triclinic Ge4Se3S [#2], Al interstitial defect (Al_i), an ordered alloy by r²SCAN+rVV10 → closest aluminum–sulfur distance, charge state +3 2.24 Å, closest aluminum–sulfur distance, charge state +1 2.25 Å
1T-HfS2 [P-3m1], interstitial Al by DD-RSH-CAM → closest aluminum–sulfur distance, charge state +3 2.44 Å